compound & space group & system & theory & remark & result \\
\hline
BN & F-43m & B on N's site, net spin 1 μB at charge -1 and 0 μB at charge -2 & DD-r²SCAN & such values missed their lab check & relaxation energy (charge -1, from the geometry of charge -2) 0.81 eV; Huang Rhys factor (charge -1, from the geometry of charge -2) 6.4; effective phonon energy (charge -1, along the -1/-2 configuration coordinate) 120 meV; relaxation energy (charge -2, from the geometry of charge -1) 0.83 eV; Huang Rhys factor (charge -2, from the geometry of charge -1) 6.1; effective phonon energy (charge -2, along the -1/-2 configuration coordinate) 131 meV \\
amorphous Ga-Zn oxide (Ga:Zn = 5:1) & - & Ga atom (bonded to 4 O; 2.31 Å from the defect) at an O vacancy (charge +2; the missing O was bonded to 3 Ga; nearest metals Ga at 1.9 Å, Ga at 2.2 Å, Ga at 2.3 Å, Ga at 3.0 Å and Ga at 3.5 Å) & HSE06 on r²SCAN geometries & such values missed their lab check; a learned potential made the glass & quadrupole coupling C_Q of ⁷¹Ga 10.5 MHz \\
polar Pca2₁ Hf$_{0.5}$Zr$_{0.5}$O$_{2}$ with cation-site fractions of 3.12% La and 3.12% P & - & no applied stress, Hf$_{15}$Zr$_{15}$LaPO$_{64}$ quasirandom supercell (one configuration), homogeneous reversal via polar-spacer layer interchange & r²SCAN+rVV10 & - & mean travel of the anions relative to the cations 0.520 Å; effective charge of an anion over its travel -1.93 e \\
pristine Mo(110) & - & band of the up-and-down vibration of H bonded to three Mo (mixed with the in-plane vibration of H bonded to three Mo; one mode per cell) at the reacting site before the step NMe2* + H* → HNMe2 (earlier: HNMe2 dissociates at a bond to H), computational cell 1.1 nm² in area & r²SCAN+rVV10 & such values missed their lab check in r2SCAN+rVV10 & harmonic wavenumber 1213 cm-1; harmonic wavenumber with D in place of H 858 cm-1 \\
anatase TiO$_{2}$ & - & Se-on-O substitution (Se$_{\mathrm{O}}$) & r²SCAN with HSE06 band edges & - & zero phonon line (electron capture at charge +5) 1.86 eV; relaxation energy (electron capture at charge +5) 1.08 eV; mean phonon energy (electron capture at charge +5) 52 meV; lower bound on the Huang Rhys factor (electron capture at charge +5) 20.6; classical barrier to nonradiative capture (electron capture at charge +5) 0.14 eV; emission width at 300 K (electron capture at charge +5) 0.64 eV \\
rutile GeO2 (P42/mnm) with Ta on 6.25% of the Ge sites (2.2×10²¹ cm⁻³) & - & periodic array of neutral dopants, at the undoped r2SCAN lattice, no spin-orbit coupling & DFT-r2SCAN & not checked against measurements; dopant states pin the Fermi level, so the carrier count is an estimate & mean energy of the lowest majority-spin Ta d level in the conduction band (above the valence band edge) 3.08 eV; bottom of the lowest majority-spin Ta d level in the conduction band (above the valence band edge) 2.89 eV; top of the lowest majority-spin Ta d level in the conduction band (above the valence band edge) 3.16 eV; filling of the lowest majority-spin Ta d level in the conduction band 92 %; share on Ta of the lowest majority-spin Ta d level in the conduction band 75 % \\
m-HfO$_{2}$ & - & Ba-Nb pair (Ba$_{\mathrm{Hf}}$–Nb$_{\mathrm{Hf}}$), energetically preferred configuration in each charge state & DD-r²SCAN & not checked against measurements & relaxation volume (charge -2, Fermi level at the valence band top) 18.1 Å³; relaxation volume (charge -2, Fermi level at the conduction band bottom) 15.6 Å³ \\
splitting of surface-bound SiH$_{3}$F into surface-bound SiH$_{3}$ and one fluorine adatom on the nickel/silicon-terminated (010) face of NiSi (b the shortest axis, c the longest) & - & - & rev-vdW-DF2 & not checked against measurements; a pose with a barely broken bond is lower & reaction energy (each species adsorbed separately) -0.46 eV \\
non-crystalline Ga-Zn oxide of metal composition Ga:Zn = 1:1 & - & O atom (bonded to 1 Ga and 2 Zn; 3.82 Å from the defect) at an O vacancy (charge +2; the missing O was bonded to 2 Ga and 1 Zn; nearest metals Ga at 2.0 Å, Ga at 2.1 Å, Zn at 2.5 Å, Ga at 3.3 Å and Ga at 3.4 Å) & DFT-r2SCAN & such values missed their lab check; a learned potential made the glass & quadrupole coupling C_Q of ¹⁷O 4.84 MHz; field-gradient asymmetry η 0.37 \\
cubic Y$_{2}$O$_{3}$ & - & Si-O pair (Si$_{\mathrm{Y}}$–O$_{\mathrm{i}}$), energetically preferred configuration in each charge state & DFT-r2SCAN & the pair may not be bound; not checked against measurements & transition level above valence band (-1/-3) 4.47 eV; pressure coefficient of the transition level's height above the valence band (-1/-3) 20 meV/GPa; pressure coefficient of the transition level's depth below the conduction band (-1/-3) 7 meV/GPa \\
amorphous 3:2:1 indium-gallium-zinc oxide & - & O atom (bonded to 2 In and 2 Ga; 2.74 Å from the defect) at an O vacancy holding two H (charge 0; as two H on metals; the missing O was bonded to 1 In, 1 Ga and 1 Zn; nearest metals Ga at 1.8 Å, Zn at 1.9 Å, In at 2.2 Å, Ga at 3.2 Å and Ga at 3.5 Å) & DFT-r2SCAN & such values missed their lab check; a learned potential made the glass & quadrupole coupling C_Q of ¹⁷O 2.39 MHz; field-gradient asymmetry η 0.48 \\
BCl$_{3}$ on AlN(10$\bar{1}$0) with NH$_{2}$ on all top Al sites and H on all top N sites, one per site & - & coverage 1.08 × 10¹⁴ cm⁻², molecular state & RPBE-D3//r²SCAN+rVV10 & not checked against measurements & adsorption energy (negative if bound) -1.62 eV \\
clean nickel (111) surface & - & ordered monolayer of the thiol C12H26S (R-SH → RS* + ½ H2, R = dodecyl) & optB88-vdW on rev-vdW-DF2 geometries & this kind of calculation missed its lab check; at one density or more, not fully relaxed & packing density with the lowest energy per molecule (out of 3.85, 4.81 and 5.5) 5.50 molecules/nm² \\
t-ZrO$_{2}$ (P42/nmc) co-doped on the anion sublattice with 3.12% N and 3.12% H & - & unstrained Zr$_{32}$O$_{60}$N$_{2}$H$_{2}$ supercell & DFT-PBEsol & the same calculation in r2SCAN+rVV10 missed its lab check & energy relative to the polar Pca21 phase 18.3 meV per formula unit \\
a-In$_{2}$O$_{3}$ & - & O atom (bonded to 4 In; 2.94 Å from the defect) at an O vacancy holding one H (charge +1; as H on metal; the missing O was bonded to 4 In; nearest metals In at 1.9 Å, In at 2.2 Å, In at 2.2 Å, In at 2.7 Å and In at 3.4 Å) & HSE06 on r²SCAN geometries & such values missed their lab check; a learned potential made the glass & quadrupole coupling C_Q of ¹⁷O -1.15 MHz \\
Si$_{3}$H$_{8}$* → SiH$_{3}$SiH$_{2}$SiH$_{2}$* + H* on Co/Si-terminated CoSi(100) with 0.6 iPr-dad per nm² & - & 1.56 nm² cell, iPr-dad: 1,4-diisopropyl-1,4-diazabutadiene & optB88-vdW//rev-vdW-DF2 & the same calculation in rev-vdW-DF2 missed its lab check on clean surfaces' barriers; the clean surface's value is doubtful; the clean surface's cell may differ in width & energy of the transition state less that on the clean surface, both relative to the gas -0.04 eV \\
reaction [In(C$_{10}$H$_{13}$N$_{2}$O$_{8}$)(H$_{2}$O)] + H$_{2}$O ⇌ [In(C$_{10}$H$_{12}$N$_{2}$O$_{8}$)(H$_{2}$O)$_{2}$]⁻ + H⁺ in aqueous solution & - & ligand, in any protonation state: ethylenediaminetetraacetate & LC-ωPBE-D3(BJ)/SMD//B3LYP-D4 with no outer waters and a literature proton hydration energy & the same calculation in ωB97M-V/SMD missed its lab check; the method's mean absolute error on like measurements is 4.1 log units & pKa at 25 °C 4.9 \\
Si(100)-(2×1):H,OH with one of each on every dimer and all OH along the same edge of the row & - & F atom (bonded to Ta; F-Ta 1.85 Å) of intact adsorbed TaF5, coverage = 0.85/nm2 & HSE06 ΔSCF on r²SCAN+rVV10 geometries & not checked against measurements; the surface is metastable, as it has a lower form; less sure, as electrons probably drifted into a level that the hole pulls down & core-level F 1s binding-energy shift (relative to F bonded to Ta in gaseous TaF5, a mean over 5 such atoms) -2.25 eV \\
Na$_{2}$Si$_{2}$O$_{5}$ (amorphous) & - & reaction Na-O + H2 → Na-H + H-O of one molecule with one Na-O bond, at one 2.41 Å bond picked for a low transition state, with the attacked Na bonded to 4 O, and the leaving O to 1 Si and 4 Na at angles of 76°, 89°, 112° and 137° to the bond & rev-vdW-DF2 on r²SCAN+rVV10 geometries & barely checked against measurements; a learned potential made the glass; other bonds change too; probably about 0.2 eV too low, to judge by coupled cluster on molecules; the search is unsure in glasses with a metal; includes the molecule's move from another atom, where it may react more easily & activation barrier (from the molecule's lowest state beside the bond) 1.32 eV \\
wurtzite ZnO with S on 2.08% of the anion sites & - & stress-free, Zn48O47S cell, uniform polarization reversal through the layered hexagonal structure & DFT-r2SCAN & the same calculation in r2SCAN+rVV10 missed its lab check; real films switch at far lower fields & intrinsic coercive field from the path's steepest slope (forward) 19.8 MV/cm; intrinsic coercive field from the path's steepest slope (backward) 19.9 MV/cm \\
first transition state in the aqueous cleavage of the Hf-O bond of Hf(OH)3-OSi(OH)3 (a cluster model of a silicate of Hf) by HF & - & 3 further explicit waters, etchant at 1 mol/L, a path on which the metal first binds the new group; at this point: Hf-F forms & B3LYP-D4/C-PCM & - & magnitude of the imaginary frequency 116 cm-1 \\
alpha-quartz SiO$_{2}$ & P3$_{2}$21 & Zr-vacancy pair (Zr$_{\mathrm{Si}}$–v$_{\mathrm{Si}}$), energetically preferred configuration in each charge state & DFT-r2SCAN & not checked against measurements & lowest principal value of the elastic dipole (positive if it expands the crystal) (charge 0) -6.0 eV; middle principal value of the elastic dipole (positive if it expands the crystal) (charge 0) 3.8 eV; highest principal value of the elastic dipole (positive if it expands the crystal) (charge 0) 4.5 eV \\
ruthenium thermal ALD on the Ru(10$\bar{1}$1) surface by alternating Ru(CHD)(CO)$_{3}$ and O$_{3}$ pulses & - & doses: 10 Pa for 2 s then 100 Pa for 10 s, with 5 s purges, chd: 1,3-cyclohexadiene & a mean-field microkinetic model on RPBE//rev-vdW-DF2 (worse than guessing on published processes) & this model missed its lab check; the precursor already loosens a ligand as it lands; the model has no sink for the precursor's carbon, so any that stays limits growth; saturation is unsure, as dense layers rebuild the surface; unlimited, CVD-like growth from an endless supply of gas & net Ru growth per cycle (100 °C) 21 atoms/nm²; net Ru growth per cycle (200 °C) 2500 atoms/nm²; net Ru growth per cycle (300 °C) 33000 atoms/nm² \\
Al$_{2}$Cu & I4/mcm & randomly distributed substitutional Mo on Al sites, 9% of Al sites, equivalent to 6.2 per 100 total lattice sites, no thermal vibrations, isotropic average & r²SCAN + Kubo-Greenwood on PBEsol geometries & - & residual resistivity 95.7 μΩ cm; residual resistivity per defect concentration 15 μΩ cm per % of sites \\